Computed values

Pt2Zr2Sr (space group I4/mmm), neutral Pt self-interstitial, 25 atoms per supercell by r2SCAN+D3(BJ)+SOC => electronic DOS in a window of about ±0.4 eV centered on the Fermi energy 0.532 states/eV per atom
ThSrK2S4 (space group P2/m), neutral K-site vacancy (site 1 of 2), 48-atom supercell, elemental reference states by SevenNet-0 (machine-learned potential) => formation energy E_f 2.19 eV
SnHg2Rb2I4 (101) surface (space group I4/mmm), 12.5 Å thin film by r2SCAN meta-GGA => γ_surf 0.10 J/m^2
GaNiYb (001) surface (space group Pnma), 7.3 Å thin film by HSEsol (remark: doubtful: it includes the strain energy of another functional's geometry) => γ_surf 1.22 J/m^2
Ti2TaW2N5 (space group P3m1), S substituting for N (next to 3 Ta and 3 Ti), 1 in 20 by HSE06 hybrid DFT => electronic DOS in a window of about ±0.4 eV centered on the Fermi energy 0.308 states/eV per atom
SnZnRhIr (110) surface (space group F-43m), 4.4 Å thin film by HSE06 hybrid DFT (remark: doubtful: it includes the strain energy of another functional's geometry) => γ_surf 1.53 J/m^2
PtCsF6 (11-20) surface (space group R-3m), 8.0 Å thin film by BLYP => WF 7.44 eV
V7Ti5 (space group P-3m1), Zr on the Ti site (next to 6 V), site fraction 1/15 by r2SCAN+SOC => electronic DOS in a window of about ±0.4 eV centered on the Fermi energy 1.799 states/eV per atom
RbLiGeF6 (space group P312), (11-20) surface, 5.2 Å film by GGA-PBEsol => EA 2.80 eV
GaCoTi2 (110) surface (space group P4/mmm), 5.9 Å thin film by HSE06 hybrid DFT => WF 4.19 eV
BiCsSTe (space group R3m) by HLE17 => calculated E_gap 1.76 eV
AlPt6Y2 (space group C2/m) by r2SCAN meta-GGA => formation energy per atom -1.17 eV per atom
CsKNaP (space group P-3m1) by HLE16 => electron effective mass 0.31 mₑ
AgSc4Mg (110) surface (space group P4/mmm), 9.2 Å thin film by r2SCAN meta-GGA => γ_surf 1.10 J/m^2
Nb2Ba2O7 (space group C2/m) by GGA-PBEsol (remark: doubtful) => electron effective mass 0.58 mₑ
MgIrGe (space group P-62m) by OFR2 (remark: doubtful) => electronic DOS in a window of about ±0.2 eV centered on the Fermi energy 0.340 states/eV per atom
Cu2NiPd3 (110) surface (space group P4/mmm), 8.3 Å thin film by PBEsol+DMFT => maximum dynamically screened moment of a d shell in the paramagnetic state 0.939 μB, largest instantaneous d-shell magnetic moment 1.054 μB
CaIn2Bi (space group P4/mmm), neutral Ca-on-Bi antisite, 32-atom cell, from the pure elements by vdW-DF-C09 (remark: doubtful: it includes the strain energy of another functional's geometry) => formation energy E_f 0.30 eV
Rh2CoAl (space group P3m1) by MACE-MPA-0 (machine-learned potential) => C44 66.21 GPa, Hill-averaged Poisson ratio 0.302, isotropic aggregate VP 5.677 km/s, shear sound speed (polycrystalline) 3.024 km/s, θD^el 423.1 K
RhLa6Sb2 (space group P31m), neutral interstitial N atom, 27 atoms per supercell by r2SCAN+D3(BJ)-ATM => electronic DOS in a window of about ±0.4 eV centered on the Fermi energy 0.984 states/eV per atom
ZnMgO2 (space group P6_3mc), neutral O-site vacancy (next to 1 Mg and 3 Zn), 32-atom supercell, elemental reference states by SevenNet-l3i5 (machine-learned potential) => formation energy E_f 4.65 eV
Mo2SSe2Te (space group R3m), neutral Mo on the Te site, 24 atoms per supercell by rVV10 => calculated HOMO-LUMO gap 0.000 eV
TiCrAgS4 (space group P2), Ta on the Ti site (site 2 of 2), site fraction 1/4 by HSE06 hybrid DFT => calculated widest DOS gap near the Fermi level EF 0.542 eV, calculated HOMO-LUMO gap 0.000 eV, total spin moment ms of the cell 11 μB, maximum local spin moment 2.987 μB
Mo5V3 (space group P4/mmm), Ti on the vanadium site (site 2 of 2), 16.7% Ti-doped by HSE06 hybrid DFT => electronic DOS in a window of about ±0.4 eV centered on the Fermi energy 0.551 states/eV per atom